Computed values

Within HSE06+D3, urea (CH4N2O) (space group P-42_1m) (6 GPa) is found to have an electron effective mass of 0.77 mₑ.

monoclinic MgHgZn2TeSe3 (space group Cm) (Cm atomic arrangement with 50% mixed pairs) was studied in HSE12s, where its computed band gap equals 1.83 eV.